Simulation summary

When Ca$_3$Au$_2$Al$_9$ (Immm) is calculated with r2SCAN meta-GGA, the electrons per atom (filled shells, Au 5d) is 9.6, the band centre from the Fermi level (filled shells, Au 5d) is -5.80 eV, the electrons per atom (filled shells, Al 3p) is 2.5 and the band centre from the Fermi level (filled shells, Al 3p) is -3.13 eV.
We ran r2SCAN meta-GGA on NbFe$_6$Al$_6$ (Immm) and found that its electrons per atom (filled shells, Nb 4d) is 4.5, its band centre from the Fermi level (filled shells, Nb 4d) is -2.27 eV, its electrons per atom (filled shells, Fe 3d) is 6.8, its band centre from the Fermi level (filled shells, Fe 3d) is -2.50 eV, its electrons per atom (filled shells, Al 3p) is 2.3 and its band centre from the Fermi level (filled shells, Al 3p) is -3.67 eV.
When C$_{32}$H$_{22}$Cd$_2$N$_6$O$_{14}$ (P$\bar{1}$) is calculated with r2SCAN+rVV10, the electrons per atom (filled shells, N 2p) is 3.0, the band centre from the valence band top (filled shells, N 2p) is -5.43 eV, the electrons per atom (filled shells, H 1s) is 0.7 and the band centre from the valence band top (filled shells, H 1s) is -5.53 eV.
We ran r2SCAN+rVV10 on Na4Sr2GeP4 (Cc) and found that its electrons per atom (filled shells, Ge 4s) is 1.3, its band centre from the valence band top (filled shells, Ge 4s) is -9.38 eV, its electrons per atom (filled shells, Ge 4p) is 2.6, its electrons per atom (filled shells, P 3p) is 4.5 and its band centre from the valence band top (filled shells, P 3p) is -1.38 eV.
When Sc$_4$NiPd$_2$Zn (R$\bar{3}$m) is calculated with r2SCAN meta-GGA, the electrons per atom (filled shells, Sc 3d) is 1.9, the band centre from the Fermi level (filled shells, Sc 3d) is -2.12 eV, the electrons per atom (filled shells, Ni 3d) is 8.9, the band centre from the Fermi level (filled shells, Ni 3d) is -1.96 eV, the electrons per atom (filled shells, Pd 4d) is 9.3 and the band centre from the Fermi level (filled shells, Pd 4d) is -3.77 eV.
We ran r2SCAN meta-GGA on ZrTi$_2$GaC (P4/mmm) and found that its electrons per atom (filled shells, Ga 4p) is 2.6, its band centre from the Fermi level (filled shells, Ga 4p) is -2.34 eV, its electrons per atom (filled shells, C 2p) is 3.4 and its band centre from the Fermi level (filled shells, C 2p) is -3.70 eV.
We ran r2SCAN meta-GGA on ZrTiCSe (P-6m2) and found that its electrons per atom (filled shells, Zr 4d) is 3.0, its band centre from the Fermi level (filled shells, Zr 4d) is -3.48 eV, its electrons per atom (filled shells, Ti 3d) is 2.8, its band centre from the Fermi level (filled shells, Ti 3d) is -2.86 eV, its electrons per atom (filled shells, C 2p) is 3.4 and its band centre from the Fermi level (filled shells, C 2p) is -3.48 eV.
When FeIr (I41/amd) is calculated with r2SCAN meta-GGA, the electrons per atom (filled shells, Fe 3d) is 6.6, the band centre from the Fermi level (filled shells, Fe 3d) is -3.36 eV, the electrons per atom (filled shells, Ir 5d) is 8.0 and the band centre from the Fermi level (filled shells, Ir 5d) is -3.56 eV.